First-principles data

According to DFT-r2SCAN, Ru8Si [I4/mmm] has a N(E) within ~0.2 eV of EF of 0.885 states/eV per atom, a modulus of rigidity (Hill average) of 144.9 GPa, a Hill Young's modulus EH of 375.1 GPa, an elastic constant C11 of 488.1 GPa, an elastic constant C12 of 217.1 GPa and an elastic constant C13 of 208.4 GPa.

According to revTPSS, C₂NTi₃ [Immm, no. 71] (at a pressure of 9 GPa) has a N(E) within ~0.2 eV of EF of 0.253 states/eV per atom.

At the DFT-PBEsol level, Co₇Rh [P-6m2, no. 187] (-1.2% equibiaxial strain in (11-20)) shows a N(E) within ~0.2 eV of EF of 0.978 states/eV per atom, a spin polarization near the Fermi level of -33.24 %, a highest spin moment of any atom of 1.738 Bohr magnetons, an E_strained − E_unstrained of 4.277 meV per atom and a mean in-plane stress σ∥ (positive = tensile) of -5.260 GPa.

At the PBEsol+SOC level, NbIrCuAl [P42/mmc] shows a N(E) within ~0.2 eV of EF of 0.546 states/eV per atom.

According to DFT-HSE06, Co₄MoRhRuTa [Amm2, no. 38] (+3% strain applied along the [100] axis) has a N(E) within ~0.2 eV of EF of 0.464 states/eV per atom, an E_strained − E_unstrained of 15.58 meV per atom and a uniaxial stress (+ tensile, − compressive) of 13.43 GPa.

At the DFT-r2SCAN level, HgPbSe₂ [Amm2, no. 38] (at a pressure of 4 GPa) shows a N(E) within ~0.2 eV of EF of 0.236 states/eV per atom and a mean carrier speed at the Fermi energy of 5.121 10⁵ m/s.

According to DFT-HSE06, Al₃NbRu₄ [Cmmm, no. 65] (ε_biax = +1.6% in the (100) plane, all other strains zero) has a N(E) within ~0.2 eV of EF of 0.256 states/eV per atom, an E_strained − E_unstrained of 12.26 meV per atom and a mean in-plane stress σ∥ (positive = tensile) of 8.559 GPa.

At the rMS-RPBEl level, Y2Zr2Rh3 [R-3m] shows a N(E) within ~0.2 eV of EF of 0.604 states/eV per atom.

According to rev-vdW-DF2, SSc₂Te₂ [R-3m, no. 166] (+1.6% equibiaxial strain in (0001)) has a N(E) within ~0.2 eV of EF of 0.139 states/eV per atom, an E_strained − E_unstrained of 3.201 meV per atom and a mean in-plane stress σ∥ (positive = tensile) of 1.376 GPa.

At the LAK level, Mo2B [I4/mcm] (on the lattice of Mn2B) shows a N(E) within ~0.2 eV of EF of 0.448 states/eV per atom.

At the rMS-RPBEl level, Cd₂S₂SnTe [I4/mmm, no. 139] (lattice fixed to that of Pb₂SnS₂Te) shows a N(E) within ~0.2 eV of EF of 0.142 states/eV per atom.

According to DFT-r2SCAN, La2Ni4AlSi3 [P-4m2] has a N(E) within ~0.2 eV of EF of 0.647 states/eV per atom.